Calculations on a sheet of MnSb2F12 with DFT-PBEsol yield an electron affinity of 6.17 eV.
With DFT-PBE, we obtain for monoclinic ordered Ge0.5Si0.5O2(001) surface in P2_1/c (7.0 Å film) an electron affinity of 4.14 eV.
With SevenNet-0 (machine-learned potential), we obtain for InSb(110) surface (11.4 Å film) a surface energy of 0.32 J/m².
Calculations on an atomically thin sheet of BiSbS3 with rSCAN yield a calculated bandgap of 1.35 eV.